Simulation summary

Within HSE06-D3(BJ)//r²SCAN+rVV10, the reaction Hf(acac)* + 3 F* → Hf vacancy + HfF3(acac)(g) at a top Hf atom (originally bonded to 6 F; already out on the surface, 6.3 Å from its lattice site) on fluorinated m-HfO<sub>2</sub>(-111) with 18.3 F/nm² (rebuilt surface structure, A<sub>cell</sub> = 1.31 nm²) (remark: not checked against measurements; the surface has many rebuilt forms, and lower ones may exist; the surface is metastable, as it has a lower form) is found to have a desorption energy of the etch product of 3.24 eV.

The reaction ScI* + 2 F* → Sc vacancy + ScF2I(g) at a top Sc atom (originally bonded to 6 F) on ScF3(100) at its sixfold site (1.62 nm² cell) was studied in r²SCAN+rVV10 (remark: not checked against measurements; includes a rearrangement of the surface; the vacancy's form may be peculiar to r2SCAN+rVV10), where its desorption energy of the etch product equals 4.74 eV.

Within r²SCAN+rVV10, the reaction Al(dmae)2* + F* → Al vacancy + AlF(dmae)2(g) (dmae = 2-dimethylaminoethoxide) at a top Al atom (originally bonded to 3 F and 3 O) on fluorinated α-Al2O3(0001), with 10.2 F per nm² (in a rebuilt form of the surface, 1.37 nm² cell) (remark: not checked against measurements; the surface has many rebuilt forms, and lower ones may exist) is found to have a desorption energy of the etch product of 6.48 eV.

The reaction Hf(acnac)2* + 2 Cl* → Hf vacancy + HfCl2(acnac)2(g) (acnac = 4-iminopent-2-en-2-olate) at a top Hf atom (originally bonded to 4 O and 3 Cl) on chlorinated m-HfO<sub>2</sub>(-111), Cl areal density 9.2 × 10¹⁴ cm⁻² (1.31 nm² surface cell) was studied in r²SCAN+rVV10 (remark: not checked against measurements; includes the strain of a crowded layer; may include a rearrangement of the surface), where its desorption energy of the etch product equals 2.32 eV.

The reaction Co(NH3)2* + 2 Cl* → CoCl2(NH3)2(g) at the added Co atom (originally bonded to 4 Cl) on CoCl2(10-14) with one added CoCl2 unit (1.49 nm² cell) was studied in rev-vdW-DF2//r²SCAN+rVV10 (remark: not checked against measurements; another spin state is close in energy; its electronic state is in doubt), where its desorption energy of the etch product equals 1.57 eV.

Within RPBE//r²SCAN+rVV10, the reaction Al(OiPr)3* → Al vacancy + Al(OiPr)3(g) at a top Al atom (originally bonded to 6 F) on α-AlF<sub>3</sub>(01-12), six-coordinated site (1.92 nm² surface cell) (remark: not checked against measurements; a state may be metastable) is found to have a desorption energy of the etch product of 0.90 eV.

The reaction Mg(CH3COO)* + Cl* → Mg vacancy + MgCl(CH3COO)(g) at a top Mg atom (originally bonded to 5 Cl) on MgCl2(10-14) (1.56 nm² cell) was studied in HSE06-D3(BJ)//r²SCAN+rVV10 (remark: not checked against measurements), where its desorption energy of the etch product equals 3.41 eV.

The reaction Hf(hfac)3* + F* → Hf vacancy + HfF(hfac)3(g) at a top Hf atom (originally bonded to 6 F) on HfF<sub>4</sub>(-111) facet (1.78 nm² surface cell) was studied in HSE06-D3(BJ)//r²SCAN+rVV10 (remark: not checked against measurements; a state may be metastable), where its desorption energy of the etch product equals 2.46 eV.